CrZrGe (space group P31m) was studied in r2SCAN meta-GGA, where its mean density of states in a window of roughly ±0.4 eV centred on E_F equals 0.543 states/eV per atom, its spin polarization P close to the Fermi level equals -15.91 % and its maximum site-projected spin moment equals 2.671 μB.
SnAu2Mg4 (space group R-3m) was studied in AM05, where its mean density of states in a window of roughly ±0.4 eV centred on E_F equals 0.333 states/eV per atom.
A neutral N vacancy (site 3 of 4) in Ga3Al3N4P2 (space group P3m1) (36-atom cell) was studied in r2SCAN+D3(BJ)-ATM, where its mean density of states in a window of roughly ±0.4 eV centred on E_F equals 0.111 states/eV per atom.
Within DFT (PBEsol), PdZrSc2 (space group P4/mmm) is found to have a mean density of states in a window of roughly ±0.4 eV centred on E_F of 1.061 states/eV per atom.
Within r2SCAN meta-GGA, Al_{Pt} (site 2 of 4) in SnZn2Pt9 (space group P4/mmm) (1 out of 18) is found to have a mean density of states in a window of roughly ±0.4 eV centred on E_F of 0.529 states/eV per atom.
Within HISS, neutral Li_{i} in SnZrHf2Se8 (space group P2/m) (cell size N_atoms = 24) is found to have a mean density of states in a window of roughly ±0.4 eV centred on E_F of 0.136 states/eV per atom.
Within HISS, Ga6Cu6Zr (space group Immm) is found to have a mean density of states in a window of roughly ±0.4 eV centred on E_F of 0.182 states/eV per atom.
Within rVV10, Ge_{Sn} (site 2 of 2) in Sn3Ti2Se10 (space group P-1) (1 out of 6) is found to have a mean density of states in a window of roughly ±0.4 eV centred on E_F of 0.447 states/eV per atom.
In5Co2Zr2Hf2 (space group P2/m) was studied in HSE12, where its mean density of states in a window of roughly ±0.4 eV centred on E_F equals 0.317 states/eV per atom.
N_{C} in Mo2CaGe2C (space group P4/mmm) (1 out of 4) was studied in r2SCAN meta-GGA, where its mean density of states in a window of roughly ±0.4 eV centred on E_F equals 0.464 states/eV per atom.
Within rVV10, a vanadium-on-Pt substitution (next to 6 Se) in PtSeTe (space group C2/m) (1 out of 12) is found to have a mean density of states in a window of roughly ±0.4 eV centred on E_F of 0.398 states/eV per atom, a spin polarization P close to the Fermi level of 19.18 %, a total spin magnetic moment of the cell of 1.951 μB and a maximum site-projected spin moment of 1.810 μB.
Within TM, neutral V_{Ta} (site 2 of 2) in NbTaC2 (space group P-1) (cell size N_atoms = 32) is found to have a mean density of states in a window of roughly ±0.4 eV centred on E_F of 0.318 states/eV per atom.
ZnCd7O8 (space group P4/mmm) was studied in optPBE-vdW (remark: doubtful: the average over energy may be far from the value at the Fermi level itself, and can even change the other way), where its mean density of states in a window of roughly ±0.4 eV centred on E_F equals 0.212 states/eV per atom.
Within r2SCAN+SOC, a neutral In-on-La antisite in LaAuIn5 (space group P4/mmm) (28-atom cell) is found to have a mean density of states in a window of roughly ±0.4 eV centred on E_F of 0.421 states/eV per atom.
Within HISS+SOC, P_{O} in Cu3Ru4O12 (space group Im-3) (1 out of 24) is found to have a mean density of states in a window of roughly ±0.4 eV centred on E_F of 0.122 states/eV per atom.
Within r2SCAN meta-GGA, Cd2Pd3MnTi2 (space group Fmmm) (remark: doubtful) is found to have a mean density of states in a window of roughly ±0.4 eV centred on E_F of 0.755 states/eV per atom, a spin polarization P close to the Fermi level of -39.12 % and a maximum site-projected spin moment of 3.680 μB.
Within MS0, neutral Sc_{Ir} in BiIrSc (space group F-43m) (cell size N_atoms = 24) is found to have a mean density of states in a window of roughly ±0.4 eV centred on E_F of 0.682 states/eV per atom.
Within HSE06 hybrid DFT, La2Ir4RhGe3 (space group P-4m2) is found to have a mean density of states in a window of roughly ±0.4 eV centred on E_F of 0.406 states/eV per atom.
Within r2SCAN meta-GGA, Y3GaN (space group Pm-3m) is found to have a mean density of states in a window of roughly ±0.4 eV centred on E_F of 0.382 states/eV per atom.
In2Zr9Sc (space group P4/mmm) was studied in HSE06 hybrid DFT, where its mean density of states in a window of roughly ±0.4 eV centred on E_F equals 0.837 states/eV per atom.
Within HSE12s, Nb7TaAsP7 (space group P2) is found to have a mean density of states in a window of roughly ±0.4 eV centred on E_F of 0.159 states/eV per atom.
In5Sr (space group F-43m) was studied in r2SCAN+D3(BJ)-ATM, where its mean density of states in a window of roughly ±0.4 eV centred on E_F equals 0.517 states/eV per atom.
Within vdW-DF3-opt1, A15 Nb3Sn (space group Pm-3n) is found to have a mean density of states in a window of roughly ±0.4 eV centred on E_F of 1.183 states/eV per atom.
Within r2SCAN meta-GGA, neutral O_{i} in Zr4CO (space group Pnc2) (cell size N_atoms = 24) is found to have a mean density of states in a window of roughly ±0.4 eV centred on E_F of 0.598 states/eV per atom.
Neutral V_{Au} in CuAuPtTi (space group I-4m2) (cell size N_atoms = 32) was studied in r2SCAN meta-GGA, where its mean density of states in a window of roughly ±0.4 eV centred on E_F equals 0.589 states/eV per atom.
Within r2SCAN+D3(BJ)-ATM+SOC, a neutral Ti-on-Sb antisite (next to 10 Ti) in Ti10PtSb5 (space group I422) (32-atom cell) is found to have a mean density of states in a window of roughly ±0.4 eV centred on E_F of 0.894 states/eV per atom.
Na substituting for Zr in Zr2VFe3 (space group R-3m) (1 in 8) was studied in r2SCAN+rVV10 (remark: doubtful), where its mean density of states in a window of roughly ±0.4 eV centred on E_F equals 0.734 states/eV per atom, its spin polarization P close to the Fermi level equals 12.35 %, its total spin magnetic moment of the cell equals 14.01 μB and its maximum site-projected spin moment equals 2.468 μB.
Pt3Ge2Si2 (space group P-1) was studied in DFT (PBEsol), where its mean density of states in a window of roughly ±0.4 eV centred on E_F equals 0.303 states/eV per atom.
Within DFT-LDA, Al4Pt11Sn (space group Pm) (near configuration) is found to have a mean density of states in a window of roughly ±0.4 eV centred on E_F of 0.256 states/eV per atom.
Within r2SCAN meta-GGA, Al2CuPt2Ti (space group P2/m) is found to have a mean density of states in a window of roughly ±0.4 eV centred on E_F of 0.412 states/eV per atom.
Within HSE06 hybrid DFT, Zn_{Cu} (site 1 of 3) in Cu5Pt3 (space group Cmmm) (1 out of 20) is found to have a mean density of states in a window of roughly ±0.4 eV centred on E_F of 0.351 states/eV per atom.
Neutral Cu_{Ti} (next to 4 Cu and 8 Ti) in CuTi3 (space group P4/mmm) (cell size N_atoms = 32) was studied in BEEF-vdW (remark: doubtful: the average over energy may be far from the value at the Fermi level itself, and can even change the other way), where its mean density of states in a window of roughly ±0.4 eV centred on E_F equals 1.087 states/eV per atom.